Compound & Space group & Case & Functional & Remark & Result \\
\hline
reaction CHC* → CH* + C* on Al/Cu-terminated η2-CuAl(001) (axes b < c < a) & - & - & RPBE//rev-vdW-DF2 & not checked against measurements & ΔE$_{rxn}$ (species adsorbed separately) 0.30 eV \\
germanium (100) surface in the 2×1 reconstruction with one hydrogen atom at each end of every dimer & - & etch step (*Ge)2(*GeH)GeCl + HCl(g) → (*Ge)2GeCl2 + *GeH2 (HCl breaking the Ge-Ge dimer bond), cell area 1.28 nm² & r2SCAN+rVV10 & its k-points omit Γ, so the gap may be too wide & energy of the highest occupied state of the initial slab, referenced to vacuum -5.23 eV; E$_{LUMO}$ − E$_{vac}$ of the slab before reaction -3.83 eV \\
the aqueous cleavage of the Si-O bond of Si(OSiH3)2(OH)-OH (a cluster model of SiO2) by water (helped by H3PO4) & - & 3 further explicit waters, etchant at 1 mol/L, associative path & r2SCAN-D4/SMD//B3LYP-D4 & this method missed its lab check; the change with temperature is unreliable & per-bond log10 TST rate (rate in s⁻¹) for 1 M etchant at T = 80 °C 0.6; per-bond log10 TST rate (rate in s⁻¹) for 1 M etchant at T = 160 °C 0.9 \\
Ag at the Ru/TiN coincidence phase boundary, (0001) plane of Ru against the Ti-terminated (111) plane of TiN & - & 1 solute per 1.01 nm², 16:13 surface unit cell match, twist angle 13.9°, TiN strain 0.3% and 0.3% & DFT-r2SCAN & this method missed its lab check; an idealized interface, with no sites tried inside the TiN; the conductor would break within itself first & Rice-Wang change in work of separation per solute atom, solute on the TiN fracture surface (negative if embrittling) -1.43 eV; segregation-induced change in W$_{sep}$ per unit area (solute staying on the TiN fracture surface) -0.23 J/m2 \\
amorphous Ga-Zn-O with Ga:Zn = 1:5 & - & Zn atom (bonded to 4 O; 3.53 Å from the defect) at interstitial H (charge +1; as a hydroxyl; nearest metals Zn at 2.4 Å, Zn at 2.4 Å, Zn at 2.5 Å, Zn at 2.5 Å and Zn at 2.7 Å) & DFT-r2SCAN & not checked against measurements; a learned potential made the glass; without the cell's charged background, about 0.2 eV higher per unit of positive charge; with the core hole its sign may differ & initial-state Zn 1s core-level binding energy shift relative to the Zn average in the defect-free film 0.16 eV; initial-state zinc 1s core-electron binding energy minus that of the same atom without the defect 0.47 eV \\
Si(SiH$_{3}$)(OH)$_{2}$-H cluster (silicon model) with its Si-H bond oxidized by H$_{2}$O$_{2}$ and F⁻ in aqueous solution & - & microsolvated by 3 additional waters, 1 M etchant with its components preassociated, oxidation via a stepwise route & ωB97M-V/SMD//B3LYP-D4 & this method missed its lab check; probably too high, as this functional overestimates saddles with a long O-O bond & gas-phase electronic contribution to the activation free energy at 25 °C -5.0 kJ mol⁻¹; continuum solvation term of the activation Gibbs energy ΔG‡ at 25 °C 62.7 kJ mol⁻¹; zero-point energy contribution to the Gibbs free energy of activation at 25 °C -5.9 kJ mol⁻¹; ΔH$_{therm}$ contribution to ΔG‡(25 °C) 0.1 kJ mol⁻¹; entropy term (-TΔS) of the free energy barrier at 25 °C 50.6 kJ mol⁻¹ \\
CaF2 & Fm-3m & Na on Ca's site next to interstitial H, in its lowest form at each charge & DFT-HSE06 & the supercell may bias an open shell's anisotropy; not checked against measurements & (+1/0) charge transition level above the VBM at -1.5% hydrostatic volume change 0.761 eV; (+1/0) charge transition level above the VBM at +1.5% hydrostatic volume change 0.807 eV; charge transition level ε(+1/0) relative to the VBM at -2% biaxial strain in the (001) plane, most favorable defect orientation 0.735 eV; charge transition level ε(+1/0) relative to the VBM at +2% biaxial strain in the (001) plane, most favorable defect orientation 0.807 eV; CTL (+1/0) from the valence band edge at -1% strain, [110] uniaxial loading, most favourable orientation 0.769 eV; CTL (+1/0) from the valence band edge at +1% strain, [110] uniaxial loading, most favourable orientation 0.787 eV \\
α-cristobalite SiO$_{2}$(101) with a single-silanol density of 4.9 nm⁻² & - & band of the bend of OH bonded to Ta (one mode per cell) at the reacting site after the step Ta-O-H* + HfCl4 → Ta-O-HfCl3* + HCl (earlier: TaCl5 binds at O-H and loses Cl as HCl, then H2O replaces the grafted group's Cl with OH, releasing HCl (four times)), 1.6 nm² surface cell & r2SCAN+rVV10 & such values missed their lab check in r2SCAN+rVV10; the product may have lower forms & ω$_{harm}$ 514 cm-1; harmonic wavenumber with deuterium substituted for hydrogen 404 cm-1 \\
trigonal W$_{2}$C (tungsten carbide) & P$\bar{3}$1m & solute Rh atoms, Δμ$_{i}$ ≤ 0 and vacancy E$_{f}$ ≥ 0 as the only bounds on the rich limits, no limits from other compounds & PBEsol on r2SCAN geometries & not checked against measurements & Q$_{int}$ (equilibrium, W-rich, from the most stable site) 4.81 eV; Q$_{int}$ (equilibrium, C-rich, from the most stable site) 4.92 eV \\
monoclinic ZrO$_{2}$ & P2$_{1}$/c & Ni-for-Zr substitution, charge -2, spin 1, about C1 symmetry, nucleus: Zr with 7 O at 1.97 to 2.33 Å, 3.8 Å from the atom with the most spin & PBEsol on HSE06 geometries & hardly checked against measurements for such a metal; the isotropic part lacks core polarization & ⁹¹Zr dipolar hyperfine term T (A∥ = a$_{iso}$ + 2T) -0.71 MHz \\
gaseous Si3H8 & - & name: trisilane & G0W0@ωB97X-D3(BJ)//ωB97X-D3(BJ) & - & binding energy of occupied level 7, counted from the highest, with levels of like energy grouped 16.5 eV; binding energy of occupied level 8, counted from the highest, with levels of like energy grouped 17.9 eV; binding energy of occupied level 9, counted from the highest, with levels of like energy grouped 19.0 eV \\
cubic Fe & Im$\bar{3}$m & under (123)[$\bar{1}$$\bar{1}$1] shear, all other stress components relaxed & DFT-PBEsol & - & length of the most stretched Fe–Fe bond at 0% shear strain 2.788 Å; length of the most stretched Fe–Fe bond at 1.4% shear strain 2.809 Å; length of the most stretched Fe–Fe bond at 3.5% shear strain 2.842 Å; length of the most stretched Fe–Fe bond at 7% shear strain 2.900 Å; length of the most stretched Fe–Fe bond at 10.5% shear strain 2.960 Å; length of the most stretched Fe–Fe bond at 14% shear strain 3.023 Å \\
aqueous-phase rupture of the Si–H bond of Si(OH)$_{3}$-H by the OH⁻ anion, with the N(CH$_{3}$)$_{4}$⁺ cation & - & 3 additional explicit water molecules, 1 M preassociated etchant, associative pathway & ωB97M-V/SMD//B3LYP-D4 & this method missed its lab check; B3LYP-D4 and ωB97M-V disagree, so the saddle may be misplaced & gas-phase electronic contribution to the activation free energy at 25 °C 78.2 kJ mol⁻¹; continuum solvation term of the activation Gibbs energy ΔG‡ at 25 °C -17.5 kJ mol⁻¹; zero-point energy contribution to the Gibbs free energy of activation at 25 °C -10.3 kJ mol⁻¹; ΔH$_{therm}$ contribution to ΔG‡(25 °C) -1.0 kJ mol⁻¹; entropy term (-TΔS) of the free energy barrier at 25 °C 1.9 kJ mol⁻¹ \\
clean Ir(111) & - & band of the rock of CH3 bonded to Pt (mixed with the bend of CH bonded to two C and Pt; 5 modes per cell) at the reacting site after the step Pt(MeCp)Me3 → Pt(MeCp)Me2* + Me*, 1.0 nm² surface cell & DFT-PBEsol & not checked against measurements; other bonds also changed, which the equation doesn't show; the product may have lower forms & surface-normal component of the infrared intensity per cell 12 km/mol \\
reaction AlCpCl2* → AlCpCl* + Cl* on Al/Cu-terminated θ-CuAl2(101) & - & - & rev-vdW-DF2 & - & stretched Al-Cl bond length in the TS geometry (bond breaking) 2.99 Å; TS imaginary mode frequency with a frozen slab (absolute value) 71 cm-1; transition-state net Bader charge of the adsorbate -0.42 e; ΔE$_{ZPE}$‡ for the forward reaction 0.00 eV \\
cubic SrTiO3 (Pm-3m) with Nb on 3.7% of the Ti sites (6.2×10²⁰ cm⁻³) & - & periodic array of neutral dopants, at the undoped r2SCAN lattice, no spin-orbit coupling & LAK on r2SCAN geometries & the same calculation in HSE06 missed its lab check; forms that distort the whole host were lower & calculated dopant-induced band-gap change ΔE$_{g}$ between host-derived band edges 0.051 eV \\
the gas-phase protolysis Si(CH3)2(N(CH3)2)(NH2) + NH3 → Si(CH3)(N(CH3)2)(NH2)2 + CH4 & - & - & ωB97M-V//ωB97X-D3(BJ) & this method missed its lab check on activation energies & enthalpy of activation at 298 K (singlet pathway, from separated reactants) 192.6 kJ mol⁻¹ \\
clean Co(0001) & - & N atom (bonded to 2 C and Si; one of 3 alike) of intact adsorbed SiH(NMe2)3, adsorption density 1.19 nm⁻² & r2SCAN ΔSCF on r2SCAN+rVV10 geometries & its lab check passed, but had no case like this; at best metastable, as a reacted form is lower; the hole is probably overscreened in this small cell & BE(N 1s) relative to the Fermi edge with single-line experimental calibration 398.90 eV \\
amorphous In-Ga-Zn oxide (In:Ga:Zn = 2:1:3) & - & Zn atom (bonded to 4 O at 1.90 to 1.99 Å), defect-free, quenched sample 7 & HSE06 on r2SCAN geometries & such values missed their lab check; a learned potential made the glass & C_Q(⁶⁷Zn) 18.4 MHz \\
Si$_{3}$H$_{8}$* → SiH$_{3}$SiHSiH$_{3}$* + H* on Si-terminated RhSi(011) (MnP type, b < a < c) with 10.1 F nm⁻² preadsorbed & - & supercell area of 1.58 nm² & rev-vdW-DF2 & this method missed its lab check on clean surfaces' barriers; the layer has a lower arrangement that the search missed; the surface itself rearranges; counts from the reactant's rearranged layer; the top may be too high, as its layer is in a higher form than the reactant's; may include a further rebuilding of the surface; the clean surface was searched harder than the layer; DFT didn't follow the whole path; it binds differently on the clean surface & transition-state energy relative to that on the clean surface, both referenced to the gas phase -0.59 eV \\
amorphous Ga-Zn-O with Ga:Zn = 5:1 & - & O atom (bonded to 3 Ga; to 4 Ga without the defect; 2.45 Å from the defect) at an O vacancy (charge 0; the missing O was bonded to 3 Ga; nearest metals Ga at 1.4 Å, Ga at 1.6 Å, Ga at 2.0 Å, Ga at 2.8 Å and Zn at 3.1 Å) & LAK on r2SCAN geometries & such values missed their lab check; a learned potential made the glass & C_Q (e²qQ/h) of ¹⁷O 4.49 MHz \\
Si dangling bond (backed by two C and one N) with an added F near the nitrided SiO$_{2}$/4H-SiC(11$\bar{2}$0) interface & - & 0.7 Å into the 4H-SiC from interface 2 & DFT-HSE06 & one site in one model; shallow levels aren't counted; a lower structure may be missing & energetically favoured defect charge q throughout the energy gap of 4H-SiC 0.00 e \\
amorphous In-Ga-O with In:Ga = 2:1 & - & O atom (bonded to 2 In and 1 Ga at 1.83 to 2.13 Å), melt-quench model no. 6, without defects & HSE06 on r2SCAN geometries & such values missed their lab check; a learned potential made the glass & C_Q (e²qQ/h) of ¹⁷O 5.12 MHz \\
HfSiO4 & I41/amd & La on Hf's site next to P on Si's site, charge +1, spin 1/2, about C2v symmetry, nucleus: Si with 4 O at 1.61 to 1.62 Å, 4.18 Å from the atom with the most spin, mean of 2 alike & DFT-HSE06 & the isotropic part lacks core polarization & Si-29 contact hyperfine constant 8.41 MHz; A$_{dip}$(²⁹Si) (A∥ = A$_{iso}$ + 2A_dip) -0.47 MHz \\